First-principles data

Formula; Space group; Theory; Computed Eg [eV]
Ba8RhPt3; R-3m, #166; r2SCAN+rVV10; 0.00
YAgAu3; P21/m; r2SCAN; 0.00
Sr3FeRuO7; I4mm, #107; HSE06; 0.32
LaCu3Al5; Cmcm, #63; r2SCAN; 0.00